crystal, symmetry, system, measured, method, remark, net moment [μB/atom]
Fe₃Ir₄Ga, P4/mmm, -, -, r2SCAN, -, 1.65
SmIr₂Sn₂, I4/mmm, -, -, HSE06, -, 1.21
MnAu₂Ga, Fm-3m, "+2.4% uniaxial deformation along [110], cell otherwise fixed", -, BLYP, -, 1.01
Mn₂Pb₃Se₂Te₃, R3m, -, -, r2SCAN, not the ground state, 1.00
Mn4S3Se, Cm, on the lattice of Cd4S3Se, -, HSE06, -, 2.50
TiBiS₂, P-6m2, -, -, HSE06, -, 0.23
Co2NiAl, P4/mmm, -, -, r2SCAN+SOC, -, 0.78
Au₂CrO₂, P-3m1, (0001) plane strained biaxially by -1%, -, WC, "doubtful: the k-mesh, or the interpolation on it, may be too coarse", 0.54
BaCu₃O₄, Cmmm, (010) plane strained biaxially by +3%, -, BEEF-vdW, -, 0.09
CaFeF₆, R-3, -, -, PBEsol+SOC, -, 0.25
omega-Fe, P6/mmm, -, Fe (phase not stated): saturation moment per atom = 2.22 μB (bulk crystalline), r2SCAN+SOC, -, 2.83
V₃Mo₃Ni₂, R32, -, -, r2SCAN, -, 0.32
VGaF₆, R-3, (0001) plane strained biaxially by +0.75%, -, PBEsol, -, 0.25
RhCo₅, P4/mmm, in the RhCu₅ lattice, -, HSE06, -, 1.77
Sr₂FeAgO₆, R-3, -, -, AM05, -, 0.35
TiAgCl₆, P-1, -, -, HSE06, doubtful: it relaxed to a cell whose proportions differ from the given one's by over 8%, 0.12
Nd₂Ru₂GeSi, P4mm, pressure: 4 GPa, -, HSE06, -, 1.18
Ti3Mn2Fe, P4/mmm, -, -, PBEsol, -, 0.18
La₆CoO₁₂, R-3, -, -, optB88-vdW, -, 0.16
Mn₂C, Pnnm, -, -, r2SCAN+rVV10, -, 1.74
Fe₂As₂O₇, C2/m, -, -, LDA+SOC, -, 0.73
Mg₂VO₃, Immm, -, -, LAK, -, 0.00
WRuCoPt, Pmmm, -, -, LDA, -, 0.00
YNi₃Mn₂, P6/mmm, -, -, PBEsol, -, 1.22
Sc₂RuCo₃, R-3m, -, -, vdW-DF, -, 0.37
ScRhNi₂, P4/mmm, -, -, r2SCAN+rVV10, -, 0.28
GdYO₂F₂, C2/m, -, -, LDA, -, 1.17
PdNi8, I4/mmm, -, -, PBEsol+SOC, -, 0.61
HfVS₂Se₂, C2/m, -, -, vdW-DF-cx, -, 0.17
Sc₃Co₂Pd, P4/mmm, -, -, r2SCAN, -, 0.15
Mg₂Mn₂Ti, I4/mmm, -, -, PBEsol, doubtful, 0.74
CoMnB, Fmmm, -, -, PBEsol, -, 0.69